Computed values

At the ωB97M-V//r²SCAN+rVV10 level, the reaction [C4H9S]* + HfCl4 → Cl* + [C4H9S]HfCl3* at a full inhibitor layer of butanethiol (bound by BuSH + OH* → C4H9S* + H2O; 3.8 per nm²) on hydroxylated m-HfO2(-111) (2.3 terminal OH/nm², 2.3 bridging OH/nm²) (simulation cell cross-section 1.31 nm²) (remark: not checked against measurements; the top may be a constrained point on the way into the layer; the top of the way in, as none of the reaction's own was located) shows a transition-state energy (relative to the separated reactants) of -0.52 eV.
According to transition-state theory on optB88-vdW//r²SCAN+rVV10, MoO2Cl2 adsorbed on a full inhibitor layer of butanoic acid (bound by nPrCOOH → C4H7O2* + ½ H2; 5.6 per nm²), less one molecule per cell, on bare TiN(100) surface (in-plane cell area 1.78 nm², pressure of the gas 10 Pa) (remark: not checked against measurements; it binds more strongly between the inhibitors; the adsorbed precursor is ionized, so this holds only at about one per cell; with estimated vibrations) has a log10 of the equilibrium fractional coverage by the intact molecule, ignoring reactions (400 °C) of -7.2.